First-principles data

With DFT (PBE), we obtain for a (100)-oriented surface of tetragonal ZrCo2Si2 [I4/mmm, No. 139] (t_film = 7.4 Å) a DOS within ~0.2 eV of EF of 1.018 states/eV per atom.
With DFT (PBEsol), we obtain for a (10-10)-oriented surface of trigonal NiFe2 [P-3m1, No. 164] (t_film = 7.0 Å) a DOS within ~0.2 eV of EF of 0.944 states/eV per atom, a spin polarisation of the electronic states near the Fermi level of -45.97 % and a largest on-site spin moment of 2.802 μB.
Calculations on a (010)-oriented surface of orthorhombic TiSi [Cmmm, No. 65] (t_film = 16.4 Å) with WC (remark: doubtful: it includes the strain energy of another functional's geometry) yield a specific surface energy of 1.43 J/m^2.
With MACE-MPA-0+D3(BJ) (machine-learned potential), we obtain for a (100)-oriented surface of orthorhombic Al2ScLaO6 [Imm2, No. 44] (t_film = 10.7 Å) (remark: doubtful: the cells may differ in a second way, such as a distortion that only some of them made, so their differences needn't come from the stated change) a specific surface energy of 1.47 J/m^2.